Calculated properties

According to r2SCAN+rVV10, a 3-atom Mg nanocluster on Ru(0001) with O occupying 25% of the hcp hollows in a (2×2) superstructure (remark: the slab's magnetism may be an artefact; this method missed its lab check; reactions weren't searched for, so a lower one may exist) has an energy difference E(surface bonds broken) − E(lowest intact form) of -2.05 eV.